Sc<sub>5</sub>C<sub>3</sub>N (P6<sub>3</sub>mc), shear strain of +4.5% between the [0001] and [1-100] directions; PBEsol (remark: doubtful: differences from other cells or methods may come from unequal k-meshes, smearings or other settings); lowest optical phonon at the zone centre (negative if imaginary): 35.56 cm⁻¹
Mg2Zn2SSe3 (Pmm2); PET-MAD-S 1.6 (machine-learned potential); formation energy: -1.20 eV per atom